| formula | symmetry | system | method | result |
|---|---|---|---|---|
| β-indium monoselenide | - | (0001) biaxial strain, ε∥ = +2%, ε⊥ = 0 | rev-vdW-DF2 | lowest Γ-point phonon frequency excluding acoustic modes (imaginary reported as negative) 18.72 cm^-1 |
| C₂H₈CdI₂N₄Se₂ | P2₁/c | - | SevenNet-l3i5+D3(BJ) (machine-learned potential) | lowest Γ-point phonon frequency excluding acoustic modes (imaginary reported as negative) 17.80 cm^-1 |
| Mg₄ZrAg₅ intermetallic | P4/mmm | - | SevenNet-0 (machine-learned potential) | lowest Γ-point phonon frequency excluding acoustic modes (imaginary reported as negative) 38.13 cm^-1 |
| KCd₂Hg₂P₃ (potassium cadmium mercury phosphide) | R3̄m | - | PET-MAD-S 1.6 (machine-learned potential) | lowest Γ-point phonon frequency excluding acoustic modes (imaginary reported as negative) 29.49 cm^-1 |
| In₅Ga₂Sb₇ (indium gallium antimonide) | R3m | - | DFT-PBEsol | lowest Γ-point phonon frequency excluding acoustic modes (imaginary reported as negative) 20.21 cm^-1 |
| C₃₄H₂₈N₄ | C2/m | external pressure of 3 GPa | rVV10 | lowest Γ-point phonon frequency excluding acoustic modes (imaginary reported as negative) 20.12 cm^-1 |
| Br1 Cs1 O3 U1 | P2₁/m | - | DFT-PBEsol | lowest Γ-point phonon frequency excluding acoustic modes (imaginary reported as negative) 27.96 cm^-1; ⟨ε∞⟩ 3.834; zero-frequency electronic refractive index (directional average) 1.958 |
| Cs1 H1 Si1 | P2₁/m | - | DFT-PBEsol | lowest Γ-point phonon frequency excluding acoustic modes (imaginary reported as negative) 51.57 cm^-1 |
| C10H10Cl4N2Pt | C2/m | at 6 GPa | rVV10 | lowest Γ-point phonon frequency excluding acoustic modes (imaginary reported as negative) 72.40 cm^-1 |
| Mn₃Ga intermetallic | Pmm2 | - | hybrid DFT (HSE06) | lowest Γ-point phonon frequency excluding acoustic modes (imaginary reported as negative) 86.63 cm^-1 |
| Ti6Ge2Ta | P-62m | - | PET-MAD-S 1.6 (machine-learned potential) | lowest Γ-point phonon frequency excluding acoustic modes (imaginary reported as negative) 93.78 cm^-1 |
| YZrCo₂ intermetallic | P4/mmm | - | MACE-MPA-0 (machine-learned potential) | lowest Γ-point phonon frequency excluding acoustic modes (imaginary reported as negative) 79.45 cm^-1 |
| Ag₂AuCu₅ intermetallic | Amm2 | - | EAM (force field) | lowest Γ-point phonon frequency excluding acoustic modes (imaginary reported as negative) 61.24 cm^-1 |
| Al5 As4 Bi1 | I4̄ | - | GFN1-xTB (tight binding) | lowest Γ-point phonon frequency excluding acoustic modes (imaginary reported as negative) 40.69 cm^-1 |
| Ga2 S1 Te1 | R3m | - | rev-vdW-DF2 | lowest Γ-point phonon frequency excluding acoustic modes (imaginary reported as negative) 57.34 cm^-1 |
| Mo₄Rh₈Co₃Ir intermetallic | Cm | - | MACE-MPA-0 (machine-learned potential) | lowest Γ-point phonon frequency excluding acoustic modes (imaginary reported as negative) 100.1 cm^-1 |
| C₇H₆FN₃O₄S₂ | P1 | - | rVV10 | lowest Γ-point phonon frequency excluding acoustic modes (imaginary reported as negative) 39.03 cm^-1 |
| TaRuCu₂ intermetallic | Pmmn | - | SevenNet-l3i5 (machine-learned potential) | lowest Γ-point phonon frequency excluding acoustic modes (imaginary reported as negative) 55.56 cm^-1 |
| Ta2Ni2Au | P4/mbm | - | EAM (force field) | lowest Γ-point phonon frequency excluding acoustic modes (imaginary reported as negative) 53.51 cm^-1 |
| IrHgSe₄ (iridium mercury selenide) | P2/m | - | SevenNet-0 (machine-learned potential) | lowest Γ-point phonon frequency excluding acoustic modes (imaginary reported as negative) 34.46 cm^-1 |
| Li₂BeSn intermetallic | F4̄3m | - | DFT (r2SCAN) | lowest Γ-point phonon frequency excluding acoustic modes (imaginary reported as negative) 255.9 cm^-1 |
| Pd₅PbAs (palladium lead arsenide) | P4/mmm | - | PET-MAD-S 1.6 (machine-learned potential) | lowest Γ-point phonon frequency excluding acoustic modes (imaginary reported as negative) 76.65 cm^-1 |
| Hg4 Se2 Te3 Zn1 | R3m | - | SevenNet-0 (machine-learned potential) | lowest Γ-point phonon frequency excluding acoustic modes (imaginary reported as negative) 15.19 cm^-1 |
| Eu₃ScPt₄ intermetallic | P4/mmm | - | DFT (r2SCAN) | lowest Γ-point phonon frequency excluding acoustic modes (imaginary reported as negative) 34.02 cm^-1 |